| compound | space group | system | method | largest long-lived d-shell local moment in the paramagnetic state [Bohr magnetons] | highest instantaneous on-site magnetic moment of the d electrons [Bohr magnetons] | quasiparticle mass enhancement factor m*/m$_b$ |
|---|---|---|---|---|---|---|
| elemental manganese | Im$\bar{3}$m, no. 229 | - | PBEsol+DMFT | 1.010 | 2.207 | 2.225 |
| HfTiIr$_2$ intermetallic | P4/mmm, no. 123 | 1 + 1 superlattice | PBEsol+DMFT | 0.209 | 1.582 | 1.110 |
| Mg4NiPdAl2 | P-6m2 | 1 + 1 superlattice | PBEsol+DMFT | 0.022 | 0.903 | 1.042 |
| V$_2$InC (vanadium indium carbide) | P6$_3$/mmc, no. 194 | - | PBEsol+DMFT | 0.169 | 1.822 | 1.235 |
| PdNiCaGeSi | P4/nmm, no. 129 | 1 + 1 superlattice | PBEsol+DMFT | 0.039 | 0.976 | 1.080 |
| Ti$_4$Cu$_3$Ni$_3$ intermetallic | Cmme, no. 67 | 2 + 2 superlattice | PBEsol+DMFT | 0.208 | 1.666 | 1.260 |
| NbW5 | C2/m | - | PBEsol+DMFT | 0.087 | 1.698 | 1.014 |
| Zn$_2$Ru$_2$Y$_4$BC | Pmma, no. 51 | 2 + 2 superlattice | PBEsol+DMFT | 0.080 | 1.519 | 1.041 |
| RhIn$_2$ intermetallic | Fm$\bar{3}$m, no. 225 | - | PBEsol+DMFT | 0.040 | 1.110 | 1.057 |
| Ni$_3$GeTe$_2$ | - | 2D form, two layers, turned 180°, Te over Ge | PBEsol+DMFT | 0.079 | 0.991 | 1.248 |
| Sc$_4$Os$_3$Ru$_3$Co$_2$ intermetallic | R$\bar{3}$m, no. 166 | 1 + 1 superlattice | PBEsol+DMFT | 0.386 | 1.533 | 1.295 |
| Ba2Co3Rh3Pb4 | P6/mmm | 2 + 2 superlattice | PBEsol+DMFT | 0.687 | 1.455 | 2.329 |